Simulation summary

## Ga₂Co₂Ir₂FeMn (space group P-4m2, #115)
PBEsol+DMFT results
largest local d moment surviving at long times in the paramagnet: 3.587 Bohr magnetons
maximum short-time (τ = 0) d-shell moment: 3.751 Bohr magnetons

## ordered Zr₀.₂Ti₀.₈N (space group I4/mmm, #139)
PBEsol+DMFT results
largest local d moment surviving at long times in the paramagnet: 0.117 Bohr magnetons
maximum short-time (τ = 0) d-shell moment: 1.446 Bohr magnetons
quasiparticle mass renormalization: 1.187

## Ni₃CoCa₂ (space group C2/m, #12), +3.6% uniaxial deformation along [010]
PBEsol+DMFT results
largest local d moment surviving at long times in the paramagnet: 0.707 Bohr magnetons
maximum short-time (τ = 0) d-shell moment: 1.473 Bohr magnetons
quasiparticle mass renormalization: 1.965

## V₂MnBaAgNaO₈ (space group P3m1, #156)
PBEsol+DMFT results
largest local d moment surviving at long times in the paramagnet: 4.731 Bohr magnetons
maximum short-time (τ = 0) d-shell moment: 4.760 Bohr magnetons

## NbMn2O6 (space group C2/m)
PBEsol+DMFT results
largest local d moment surviving at long times in the paramagnet: 3.318 Bohr magnetons
maximum short-time (τ = 0) d-shell moment: 3.491 Bohr magnetons

## Al₂FeZr₄O (space group P-3m1, #164)
PBEsol+DMFT results
largest local d moment surviving at long times in the paramagnet: 0.245 Bohr magnetons
maximum short-time (τ = 0) d-shell moment: 1.716 Bohr magnetons
quasiparticle mass renormalization: 1.073

## Cu₃Pt₂Co (space group Pmmm, #47), biaxial ε∥ = +1%, (001) plane
PBEsol+DMFT results
largest local d moment surviving at long times in the paramagnet: 1.413 Bohr magnetons
maximum short-time (τ = 0) d-shell moment: 1.823 Bohr magnetons
quasiparticle mass renormalization: 2.523

## VTiHfS₆ (space group P312, #149)
PBEsol+DMFT results
largest local d moment surviving at long times in the paramagnet: 0.996 Bohr magnetons
maximum short-time (τ = 0) d-shell moment: 1.907 Bohr magnetons
quasiparticle mass renormalization: 1.810

## CuAgBr₆ (space group P312, #149)
PBEsol+DMFT results
largest local d moment surviving at long times in the paramagnet: 0.008 Bohr magnetons
maximum short-time (τ = 0) d-shell moment: 0.263 Bohr magnetons
quasiparticle mass renormalization: 1.000

## Ni₂Pt₂Co₃Mn (space group P-4m2, #115), 8 GPa
PBEsol+DMFT results
largest local d moment surviving at long times in the paramagnet: 3.534 Bohr magnetons
maximum short-time (τ = 0) d-shell moment: 3.708 Bohr magnetons

## CaCoPtSi2 (space group I-4m2)
PBEsol+DMFT results
largest local d moment surviving at long times in the paramagnet: 0.413 Bohr magnetons
maximum short-time (τ = 0) d-shell moment: 1.408 Bohr magnetons
quasiparticle mass renormalization: 1.537

## Zn₂Ni₄HfGe (space group P4/mmm, #123)
PBEsol+DMFT results
largest local d moment surviving at long times in the paramagnet: 0.052 Bohr magnetons
maximum short-time (τ = 0) d-shell moment: 0.975 Bohr magnetons
quasiparticle mass renormalization: 1.186

## Ni₇Nb (space group Fm-3m, #225)
PBEsol+DMFT results
largest local d moment surviving at long times in the paramagnet: 0.352 Bohr magnetons
maximum short-time (τ = 0) d-shell moment: 1.742 Bohr magnetons
quasiparticle mass renormalization: 1.771

## Fe2Pt (space group C2/m)
PBEsol+DMFT results
largest local d moment surviving at long times in the paramagnet: 2.495 Bohr magnetons
maximum short-time (τ = 0) d-shell moment: 2.751 Bohr magnetons

## AlFeKH₆ (space group P312, #149), same cell size and shape as KOsAlH₆
PBEsol+DMFT results
largest local d moment surviving at long times in the paramagnet: 0.000 Bohr magnetons
maximum short-time (τ = 0) d-shell moment: 1.290 Bohr magnetons

## In2CoAu3Sn3 (space group P3m1)
PBEsol+DMFT results
remark: not the ground state
largest local d moment surviving at long times in the paramagnet: 1.786 Bohr magnetons
maximum short-time (τ = 0) d-shell moment: 1.911 Bohr magnetons

## Zn₂V₆N (space group P4/mmm, #123)
PBEsol+DMFT results
largest local d moment surviving at long times in the paramagnet: 0.404 Bohr magnetons
maximum short-time (τ = 0) d-shell moment: 1.956 Bohr magnetons
quasiparticle mass renormalization: 1.444

## Ni₆Ti₂B (space group Fm-3m, #225)
PBEsol+DMFT results
largest local d moment surviving at long times in the paramagnet: 0.243 Bohr magnetons
maximum short-time (τ = 0) d-shell moment: 1.614 Bohr magnetons
quasiparticle mass renormalization: 1.289

## Fe₁₅Pt (space group Pm-3m, #221)
PBEsol+DMFT results
largest local d moment surviving at long times in the paramagnet: 1.953 Bohr magnetons
maximum short-time (τ = 0) d-shell moment: 2.429 Bohr magnetons

## Sn₃TiS₄Te₄ (space group C2, #5)
PBEsol+DMFT results
largest local d moment surviving at long times in the paramagnet: 0.070 Bohr magnetons
maximum short-time (τ = 0) d-shell moment: 1.469 Bohr magnetons
quasiparticle mass renormalization: 1.025

## SnNi₆Ca₂C (space group R-3m, #166), biaxial ε∥ = +1.2%, (0001) plane
PBEsol+DMFT results
largest local d moment surviving at long times in the paramagnet: 0.069 Bohr magnetons
maximum short-time (τ = 0) d-shell moment: 0.982 Bohr magnetons
quasiparticle mass renormalization: 1.356

## Co₃FeB₄ (space group Pm, #6)
PBEsol+DMFT results
largest local d moment surviving at long times in the paramagnet: 0.551 Bohr magnetons
maximum short-time (τ = 0) d-shell moment: 1.763 Bohr magnetons
quasiparticle mass renormalization: 1.599

## Al₄Mn₂Sc (space group I4/mmm, #139)
PBEsol+DMFT results
largest local d moment surviving at long times in the paramagnet: 1.964 Bohr magnetons
maximum short-time (τ = 0) d-shell moment: 2.674 Bohr magnetons

## MnFe6Ge (space group P-6m2), +3.6% uniaxial strain along [11-20], other dimensions held
PBEsol+DMFT results
largest local d moment surviving at long times in the paramagnet: 3.403 Bohr magnetons
maximum short-time (τ = 0) d-shell moment: 3.602 Bohr magnetons